With PBE+D3(BJ), we obtain for a neutral S vacancy (site 2 of 3) in HfSnS3Se (space group P3m1) (24-atom cell) (remark: doubtful: the moment doesn't fit the electron count, so bands are partly filled on this k-mesh) a net spin moment of the cell of 1.534 μB and a largest spin moment on one atom of 0.215 μB.
With GFN1-xTB (tight binding), we obtain for wurtzite Si₀.₅Ge₀.₅ a volume of 23.2 Å³/atom.